Calculated properties

r2SCAN+rVV10 run on R-3m Bi2GeTe4(0001) on Fm-3m BaF2(111) finished: work of separation = 0.301 J/m², shortest distance across = 3.53 Å, interface dipole = 0.0931 eV
DFT-r2SCAN run on a-Ta₀.₈Si₀.₂O₂.₀₆N₀.₂₃/4H-SiC gate stack (remark: a learned potential made the glass) finished: insulator density = 6.32 g/cm³, insulator's optical permittivity = 3.95
DFT-r2SCAN run on monoclinic rhodium silicide [P2₁/c] finished: density = 8.25 g/cm³, energy above competing phases = 24 meV/atom, cohesive energy = 5.88 eV/atom, states at Fermi level = 0.07 per eV per atom [expt.: RhSi (B20, P213): density = 8.5 g/cm³ (X-ray density)]
r2SCAN+rVV10 with HSE06 band edges run on Ge₂Sb₂Te₅ (0001) on an Au₂O₃ (110) substrate finished: valence offset (film less substrate) = 1.14 eV, conduction offset (film less substrate) = -1.03 eV
r2SCAN+rVV10 with HSE06 band edges run on rhombohedral InSe (0001) on a GaAs (111)A substrate, fit 2 finished: valence offset (film less substrate) = -1.33 eV, conduction offset (film less substrate) = -1.51 eV
derived from HSE06 and from an estimate of the branch point (r2SCAN+rVV10) run on indium(III) phosphide finished: shifted height of the branch point above the valence-band top = 0.717 eV
r2SCAN+rVV10 run on ZrN (100)/Au (111), fit 3 finished: work of separation = 2.10 J/m², shortest distance across = 2.83 Å, contact potential = -2.97 eV
r2SCAN+rVV10 run on AlInAs₂ (100) [zincblende (110)]/NbFeSb (110) finished: work of separation = 2.44 J/m², shortest distance across = 2.37 Å, interface dipole = 0.122 eV